First-principles data

compound & case & functional & remark & binding energy E$_b$ of the hafnium 4f7/2 level with respect to the vacuum level of the surface without adsorbates (calibrated to one measured line) [eV] \\
\hline
monoclinic HfO$_2$($\bar{1}$11) fluorinated to 18.3 F atoms/nm² & surface Hf atom (bonded to 4 F and 4 O; 2.2 Å below the adsorbate-free surface's top heavy atom) beside reacted AlHMe2 (split into CH3Al (on F) and CH4 (with no bond to the surface)), adsorbate coverage of 0.76 per nm² & PBEsol ΔSCF on r2SCAN+rVV10 geometries & its lab check passed, but had no case like this; the surface is metastable, as it has a lower form; its calibration, in a metal, may not carry over; other products may be lower; less sure, as electrons probably drifted into a level that the hole pulls down; less sure for a transition metal in a compound & 24.33 \\